DFT results

[DFT (r2SCAN)] Cs5F4I in C2/m, #12 (remark: without LO-TO splitting): highest optical phonon frequency at Γ = 206 cm^-1